Simulation summary

Q: What does DFT (r2SCAN) give for Pb<sub>2</sub>Cd<sub>2</sub>BeSe<sub>5</sub> (space group Cm)?
A: The V/N is 28.7 Å3/atom.